DFT results

* HfO2 (hafnium oxide) (No. 29), vacancy on the Hf sublattice (VHf), total magnetic moment 1 μB for q = -1 and 0 μB for q = -2: DD-r2SCAN (remark: such values missed their lab check) reorganisation energy λ for q = -1, starting at the q = -2 equilibrium geometry 1.53 eV, dimensionless Huang–Rhys coupling constant S for the defect relaxing in charge state -1 from its charge -2 geometry 39, ħΩ (charge -1, -1/-2 configuration coordinate) 35 meV, reorganisation energy λ for q = -2, starting at the q = -1 equilibrium geometry 1.65 eV, dimensionless Huang–Rhys coupling constant S for the defect relaxing in charge state -2 from its charge -1 geometry 40, ħΩ (charge -2, -1/-2 configuration coordinate) 37 meV
* diamond cubic Si (Fd-3m), Ga on Si's site next to a vacancy of Si, net spin 1 μB at charge 0 and 2 μB at charge -1: HSE06 (remark: the spin is unsure; such values missed their lab check) reorganisation energy λ for q = 0, starting at the q = -1 equilibrium geometry 0.16 eV, dimensionless Huang–Rhys coupling constant S for the defect relaxing in charge state 0 from its charge -1 geometry 14, ħΩ (charge 0, 0/-1 configuration coordinate) 11 meV, reorganisation energy λ for q = -1, starting at the q = 0 equilibrium geometry 0.22 eV, dimensionless Huang–Rhys coupling constant S for the defect relaxing in charge state -1 from its charge 0 geometry 16, ħΩ (charge -1, 0/-1 configuration coordinate) 14 meV
* low quartz (silica), Na interstitial (Na_{i}), total magnetic moment 0 μB for q = +1 and 1 μB for q = 0: HSE06 (remark: one charge is never the lowest (negative U); such values missed their lab check) reorganisation energy λ for q = +1, starting at the q = 0 equilibrium geometry 3.37 eV
* 4H-SiC (P63mc), interstitial N, net spin 1 μB at charge +2 and 0 μB at charge +1: HSE06 (remark: such values missed their lab check) reorganisation energy λ for q = +2, starting at the q = +1 equilibrium geometry 0.50 eV, dimensionless Huang–Rhys coupling constant S for the defect relaxing in charge state +2 from its charge +1 geometry 7.2, ħΩ (charge +2, +2/+1 configuration coordinate) 63 meV, reorganisation energy λ for q = +1, starting at the q = +2 equilibrium geometry 0.55 eV, dimensionless Huang–Rhys coupling constant S for the defect relaxing in charge state +1 from its charge +2 geometry 7.5, ħΩ (charge +1, +2/+1 configuration coordinate) 69 meV
* InGaZnO4 (IGZO) (No. 10), O-site Se (SeO), ordered-cation model, O site with local environment Ga×1, In×3, mean 2.15 Å, N↑ − N↓ equivalent to 0 μB at q = +4 and 1 μB at q = +3: HISS (remark: it has rearranged away from the named sites; one charge is never the lowest (negative U); an unsure charge correction; such values missed their lab check) reorganisation energy λ for q = +4, starting at the q = +3 equilibrium geometry 2.36 eV, dimensionless Huang–Rhys coupling constant S for the defect relaxing in charge state +4 from its charge +3 geometry 55, ħΩ (charge +4, +4/+3 configuration coordinate) 41 meV, ħΩ (charge +3, +4/+3 configuration coordinate) 23 meV
* wurtzite GaN (P63mc), Sn on Ga's site next to a vacancy of N, net spin 1 μB at charge +1 and 0 μB at charge 0: DD-r2SCAN (remark: a lower electronic state was found; such values missed their lab check) reorganisation energy λ for q = +1, starting at the q = 0 equilibrium geometry 0.79 eV, dimensionless Huang–Rhys coupling constant S for the defect relaxing in charge state +1 from its charge 0 geometry 38, ħΩ (charge +1, +1/0 configuration coordinate) 18 meV, reorganisation energy λ for q = 0, starting at the q = +1 equilibrium geometry 0.74 eV, dimensionless Huang–Rhys coupling constant S for the defect relaxing in charge state 0 from its charge +1 geometry 29, ħΩ (charge 0, +1/0 configuration coordinate) 22 meV
* β-silicon nitride (No. 176), H interstitial (H_{i}), net spin moment: 0 μB for charge +1, 1 μB for charge 0, metastable defect configuration for charge 0: HSE06 (remark: one charge is never the lowest (negative U); such values missed their lab check) reorganisation energy λ for q = +1, starting at the q = 0 equilibrium geometry 1.81 eV, dimensionless Huang–Rhys coupling constant S for the defect relaxing in charge state +1 from its charge 0 geometry 29, ħΩ (charge +1, +1/0 configuration coordinate) 58 meV, ħΩ (charge 0, +1/0 configuration coordinate) 50 meV, photoluminescence linewidth at 0 K for recombination of a valence-band hole with the defect in charge state 0 0.86 eV